DFT results

monoclinic zirconium(IV) oxide [P2_1/c], Ta_{Zr}-Ga_{Zr} complex, charge -1, spin 1/2, about C1 symmetry, nucleus: Zr with 7 O at 2.06 to 2.33 Å, 3.27 Å from the atom with the most spin / DD-PBE0 on HSE06 geometries (remark: not checked against measurements) / ⁹¹Zr quadrupole coupling constant CQ 20.4 MHz